{"formula": "Al6CuIr2Pt3", "sg": "No. 65", "xc": "r2SCAN", "energy of formation [eV per atom]": -0.90}
{"formula": "NTe", "sg": "Cmcm", "case": "started as Cmcm", "xc": "SCAN+rVV10", "energy of formation [eV per atom]": 0.82}
{"formula": "LiSc2Ni", "sg": "P4/mmm", "xc": "PBEsol", "energy of formation [eV per atom]": -0.18}
{"formula": "C10H10F6IN2P", "sg": "No. 12", "xc": "LDA", "remark": "doubtful: it includes the strain energy of another functional's geometry", "energy of formation [eV per atom]": -0.78}
{"formula": "ZnSr2F6", "sg": "No. 139", "xc": "r2SCAN", "energy of formation [eV per atom]": -3.63}
{"formula": "Cu2USi2", "sg": "No. 129", "xc": "rVV10", "remark": "doubtful: it includes the strain energy of another functional's geometry", "energy of formation [eV per atom]": -0.22}
{"formula": "Sn4Ge2S3Te3", "sg": "No. 156", "xc": "TPSS", "remark": "doubtful: it includes the strain energy of another functional's geometry", "energy of formation [eV per atom]": -0.29}
{"formula": "Ti2Nb3MoC4", "sg": "P3m1", "xc": "PET-OMat-S (machine-learned potential)", "energy of formation [eV per atom]": -0.39}
{"formula": "Li2SiS3", "sg": "No. 36", "xc": "PBEsol+D3(BJ)", "remark": "doubtful: it includes the strain energy of another functional's geometry", "energy of formation [eV per atom]": -1.16}
{"formula": "WNbTaHfSi2", "sg": "No. 38", "xc": "SCAN+rVV10", "remark": "doubtful: it includes the strain energy of another functional's geometry", "energy of formation [eV per atom]": -0.48}
{"formula": "AgCs5O2Te", "sg": "No. 123", "xc": "PBEsol", "energy of formation [eV per atom]": -1.02}
{"formula": "SnInAu2", "sg": "No. 59", "case": "starting from the Pmmn structure", "xc": "HSE06", "remark": "doubtful: it includes the strain energy of another functional's geometry", "energy of formation [eV per atom]": -0.19}
{"formula": "Al3CuCo", "sg": "No. 107", "xc": "PBEsol", "energy of formation [eV per atom]": -0.30}
{"formula": "InB3N2As2", "sg": "No. 25", "xc": "TM", "remark": "doubtful: it includes the strain energy of another functional's geometry", "energy of formation [eV per atom]": 0.39}
{"formula": "TeAsCl", "sg": "No. 156", "xc": "r2SCAN+D3(BJ)", "energy of formation [eV per atom]": -0.39}
{"formula": "InAgMg5", "sg": "No. 123", "xc": "r2SCAN", "energy of formation [eV per atom]": -0.12}
{"formula": "KRb2As", "sg": "No. 194", "xc": "PBEsol", "energy of formation [eV per atom]": -0.30}
{"formula": "MnGaCu2Se4", "sg": "No. 121", "xc": "LDA", "remark": "doubtful: it includes the strain energy of another functional's geometry", "energy of formation [eV per atom]": -0.21}
{"formula": "AuZnNi8Mg2", "sg": "No. 115", "xc": "r2SCAN", "energy of formation [eV per atom]": -0.10}
{"formula": "Zn2CdMgTe4", "sg": "No. 38", "xc": "PET-MAD-S 1.6 (machine-learned potential)", "energy of formation [eV per atom]": -0.70}
{"formula": "TlBaO3", "sg": "No. 221", "xc": "optB88-vdW", "energy of formation [eV per atom]": -1.59}
{"formula": "Ga5NAs3Sb", "sg": "No. 160", "xc": "r2SCAN", "energy of formation [eV per atom]": -0.20}
{"formula": "CdSn4Se5", "sg": "I4/mmm", "xc": "PET-MAD-S 1.6 (machine-learned potential)", "energy of formation [eV per atom]": -0.46}
{"formula": "ZrNiGe4", "sg": "P4/mmm", "xc": "PET-OMat-S (machine-learned potential)", "energy of formation [eV per atom]": -0.23}